First-principles data

| Compound | System | Functional | Remark | Electron barrier [eV] | Hole barrier [eV] |
|---|---|---|---|---|---|
| a-Al0.6Si0.4O1.7 on an InAs substrate | - | r²SCAN with hybrid band edges | a learned potential made the glass; this method failed its lab check | 4.294 | 3.61 |
| ScPt deposited on 3C-SiC(001) | - | r²SCAN with HSE06 band edges | this method failed its lab check | 0.62 | 1.60 |
| Hf2Pd on c-BN(110) | - | r²SCAN with HSE06 band edges | this method failed its lab check | 3.11 | 2.67 |
| Ca2N deposited on Ge(111) | - | r²SCAN with HSE06 band edges | this method failed its lab check | 0.57 | 0.09 |
| orthorhombic LaRh(010) contact to β-TeO3(12-32) | - | r²SCAN+rVV10 with HSE06 band edges | this method failed a lab check: a barrier's change between two metals on one substrate | -0.31 | 3.46 |
| VN deposited on InAlAs2(110) | - | r²SCAN with HSE06 band edges | this method failed a lab check: a barrier's change between two contacts on one III–V crystal; this method failed a lab check: a barrier's change between two nitrides or other such compounds on Si or Ge | 0.68 | 0.69 |
| Ni(100) contact to 1L-ZrNCl | - | r²SCAN+rVV10 with HSE06 band edges | this method failed a lab check: a barrier's change between two contacts, against spectra | 0.064 | 2.817 |
| orthorhombic CaAg(111) contact to rhombohedral InGaZnO4(11-20) | - | r²SCAN+rVV10 with HSE06 band edges | this method failed a lab check: a barrier's change between two metals on one substrate | -0.05 | 3.04 |
| CoSi2 deposited on AlN(10-10) | - | r²SCAN with HSE06 band edges | this method failed its lab check | 2.59 | 3.02 |
| orthorhombic LaRh(010) contact to hexagonal BN(0001) | - | r²SCAN+rVV10 with HSE06 band edges | this method failed a lab check: a barrier's change between two metals on one substrate | 0.84 | 4.67 |
| VSb2 deposited on In2AsP(001) | - | r²SCAN with HSE06 band edges | this method failed its lab check | 0.05 | 0.71 |
| monoclinic Pd7Se2(001) contact to tetragonal AgAlSe2(101) | - | r²SCAN+rVV10 with HSE06 band edges | this method failed a lab check: a barrier's change between two metals on one substrate | 1.17 | 1.14 |
| Nb3In deposited on ZnTe(001) | - | r²SCAN with HSE06 band edges | this method failed its lab check | 1.25 | 0.71 |
| Pb(111) contact to 1L-SnS2 | - | r²SCAN+rVV10 with HSE06 band edges | this method failed a lab check: a barrier's change between two contacts, against spectra | 0.163 | 2.30 |
| L12 TmIn3(100) contact to cubic In2O3(100) | - | r²SCAN+rVV10 with HSE06 band edges | this method failed a lab check: a barrier's change between two metals on one substrate; 4f levels left out | -0.67 | 3.28 |
| interfacial sulfur impurity on germanium lattice sites, NiGe(101) on Ge(111) | incorporated dose: 1.79x10^14 at/cm2 | r2SCAN meta-GGA | an idealized interface; this method failed its lab check | 0.14 | 0.22 |